formula	symmetry	case	method	calculated E_gap [eV]	measured
ordered Pd2Ge0.5Si0.5	P4/mmm	-	MS2	0.00	-
Hf4Fe3Ir	P4/mmm	-	HSE06	0.00	-
TaS2	-	sheet, two layers, turned 180°, S over Ta	LDA	0.00	-
zincblende AlN	-	-	HSE06@PBE	4.61	band gap 5.34 eV (zincblende)
Sb2SSe2	-	ultrathin sheet	HSE03	0.89	-
Hf2Zr2RuRh3	Amm2	1 + 1 superlattice	HSE06	0.00	-
Cu3In	P63/mmc	-	SCAN+rVV10	0.00	-
CaZnOS	P63mc	-	r2SCAN	3.39	band gap 3.7 eV (hexagonal)
WGe2	I4/mmm	-	r2SCAN	0.00	-
Zr2GaC	R3m	-	r2SCAN	0.00	-
Sn3Ge3S2Se2Te2	Pmn21	2 + 2 superlattice	PBEsol	0.00	-
fluorite CeO2	-	-	HSE06	3.63	band gap 3.19 eV
Ta3Ag	P4/mmm	-	HSE06	0.00	-
LaScAg2Cd2P4	P3m1	1 + 1 superlattice	HSE06	1.09	-
Ag2ScAlO4	P2/m	3 + 3 superlattice	r2SCAN	2.05	-
ordered Zr0.5Ti0.5SeS	Pm	1:1 superlattice	r2SCAN	0.23	-
Ga2S2Te	I41md	-	HSE06	3.08	-
LaZnGa2Ge	I4mm	-	r2SCAN	0.00	-
Sc4Hf2TlIn	P4/mmm	2:2 superlattice	HISS	0.00	-
ordered In2Se0.5S0.5	Amm2	-	HSE12s	0.00	-
PNBrCl	Cm	2:2 superlattice	DD-r²SCANH	6.77	-
BaEuCu2Se2F2	P4mm	1:1 superlattice	PBEsol	0.00	-
CePt4	I4/mmm	-	LDA+SOC	0.00	-
HfCu3	Pm-3m	-	rMS-RPBEl	0.00	-
Sr2Pd4ZnGe3	P-4m2	-	HSE06	0.00	-
CaCoAuSiGe	P-4m2	2:2 superlattice	PBEsol	0.00	-
HfTaS2Se2	Cm	-	LDA	0.00	-
Ba2AgIrS4	Amm2	2:2 superlattice	r²SCAN+rVV10	0.00	-
Ca2Pt2Cd	Immm	-	HSE06	0.00	-
Zn4SeTe3	R3m	-	CAM-B3LYP	4.14	-
MgGeP2	R3m	-	HSE06	0.00	MgGeP2 (sphalerite, F-43m): band gap 2.0 eV
CaMgPb2P4	I-4	3:3 superlattice	r2SCAN	0.81	-